Simulation summary

| formula | case | functional | remark | result |
|---|---|---|---|---|
| Cu(Si) Σ11 (332)/[1-10] symmetric tilt grain boundary, fcc Cu host with Si at the boundary | Γ = 1/1.20 atoms/nm² | RPBE | the same calculation in r2SCAN missed its lab check | lowest segregation energy, referenced to a substitutional site in bulk Cu (negative values favour segregation) -0.21 eV |
| w-Al0.67Sc0.33N(0001) capacitor (Ni(111) electrodes, shorted, V = 0) | film of 8 cation planes, ordered alloy, rarer cation arranged in zigzag chains, cubic close-packed Ni strained in-plane to the film, abrupt interfaces and a single domain, interface the polarization is directed away from | r²SCAN+rVV10 | not checked against measurements | interplanar distance from the film's interfacial cation layer to the nearest electrode plane 2.40 angstrom; rumpling of the electrode's first atomic plane 0.43 angstrom; total Bader charge in the interface-side half of the electrode slab 2.20 e/nm²; mean magnetic moment in the electrode's first plane 0.75 μB; average net charge on the film's outermost nitrogen atoms from Bader analysis -1.94 e; Δz_max of the film's N beyond its outermost cations 0.87 angstrom |
| a-InGaZnO (In:Ga:Zn = 5:1:3) | O atom (bonded to 3 In and 1 Zn; 2.94 Å from the defect) at an O vacancy holding one H (charge +1; as H on metal; the missing O was bonded to 2 In and 2 Zn; nearest metals Zn at 1.8 Å, In at 2.2 Å, In at 2.2 Å, Zn at 2.9 Å and Zn at 3.5 Å) | r2SCAN | not checked against measurements; a learned potential made the glass; without the cell's charged background, about 0.2 eV higher per unit of positive charge; with the core hole its sign may differ | initial-state O 1s core-level binding energy shift relative to the O average in the defect-free film 0.25 eV; defect-induced initial-state shift in the O 1s binding energy of the same atom 0.10 eV |
| monoclinic ZrO2 (P21/c) alloyed with Ga and V at 3.12% and 3.12% of the metal sites, respectively | cell and ions relaxed to zero stress, single Zr30GaVO64 SQS cell | HSE06 on r²SCAN+rVV10 geometries | not checked against measurements | theoretical VBM–CBM gap (counting any defect levels) 3.24 eV |
| a free-standing (100) film of 8 cation layers cut from tetragonal (P42/nmc) Hf0.5Zr0.5O2 | indexed on a 3.6 × 3.6 × 5.2 Å cell, Hf and Zr in alternate planes, with 1 × (O replaced by 2 Cl) on each face per 37 Å² cell | r²SCAN+rVV10 | not checked against measurements | average Bader charge per cation in cation layer 1 from each surface, both sides averaged 2.60 e; average Bader charge per cation in cation layer 2 from each surface, both sides averaged 2.66 e; average Bader charge per cation in cation layer 3 from each surface, both sides averaged 2.68 e; average Bader charge per cation in cation layer 4 from each surface, both sides averaged 2.68 e |
| indium zinc oxide (amorphous, 2 In per 1 Zn) | O atom (bonded to 3 In and 1 Zn; 2.77 Å from the defect) at interstitial H (charge -1; as H on metal; nearest metals Zn at 1.9 Å, In at 2.0 Å, Zn at 2.1 Å, Zn at 2.8 Å and In at 3.3 Å) | LAK on r²SCAN geometries | such values missed their lab check; a learned potential made the glass; usually not the lowest form at this charge | ¹⁷O NMR quadrupolar coupling parameter C_Q 2.33 MHz |
| reaction Ti(N(CH3)2)2Cl2* → Ti(N(CH3)2)Cl2* + N(CH3)2* on Si-terminated C54-TiSi2(111) precovered with 13.9 H per nm² | periodic surface cell of 1.36 square nanometres | r²SCAN+rVV10//rev-vdW-DF2 | the same calculation in rev-vdW-DF2 missed its lab check on clean surfaces' barriers; the surface itself rearranges; the layer rearranges into a higher form than its reference, and a lower one may exist; may include a further rebuilding of the surface; getting through the layer probably has a higher barrier; it binds differently on the clean surface | coverage-induced shift of the transition-state energy from its clean-surface value, both relative to the gas phase 1.01 eV |
| near-interfacial C_i defect in the SiO2-on-4H-SiC(11-20) structure | 1.3 Å into the amorphous SiO2 from interface 2, bonded to 1 C + 1 H + 1 O + 1 Si at charge +2, bonded to 1 O + 2 Si at charge -2, Fermi level at the VBM of 4H-SiC, against graphite | r2SCAN | one site in one model; the defect moves or rebonds away from this site; not checked against measurements | formation energy of the defect with charge q = +2 2.31 eV; formation energy of the defect with charge q = +1 3.05 eV; formation energy of the defect with charge q = 0 3.03 eV |
| gas-phase dissociative electron attachment e⁻ + Zr(OMe)4(SMe2) → Zr(OMe)3(SMe2) + OCH3⁻ | - | B2GP-PLYP-D3(BJ)//ωB97X-D3(BJ) | not checked against measurements | thermochemical onset at 0 K 3.41 eV |
| gas-phase reaction Zr(OH)2Cl2 + H2O → Zr(OH)3Cl + HCl | - | transition-state theory with Eckart tunneling on ωB97M-V//ωB97X-D3(BJ) | this method missed its lab check on rates | log10 of the fraction of collisions leading to reaction at 100 °C (high-pressure limit) -7.1; log10 of the fraction of collisions leading to reaction at 200 °C (high-pressure limit) -6.5; log10 of the fraction of collisions leading to reaction at 300 °C (high-pressure limit) -6.0; log10 of the fraction of collisions leading to reaction at 400 °C (high-pressure limit) -5.7 |
| pristine rutile SnO2(110) | etch step SOCl2(g) → Cl (on 1 Sn) + SOCl (on 1 O and 1 Sn) (SOCl2 breaking its S-Cl bond), lateral cell size: 1.29 nm² | r²SCAN+rVV10 | sensitive to the slab's thickness; charges from the smooth valence density | Bader charge summed over all atoms from the incoming gas in the adsorbed-product configuration 0.10 e |
| hydroxylated m-HfO2(-111) slab with 2.3 singly coordinated and 2.3 bridge-bonded OH groups per nm² of surface | C atom (in C2H6Al; bonded to 3 H and Al) of the adsorbed product of the step O-H* + AlMe3 → O-AlMe2* + CH4, adsorbed at a surface density of 0.76 × 10¹⁴ per cm² | HSE06 ΔSCF on r²SCAN+rVV10 geometries | not checked against measurements; the product may have lower forms | C 1s photoelectron binding-energy shift ΔE_b, taking C bonded to 3 H and Al in gaseous (CH3)3Al as zero -1.07 eV |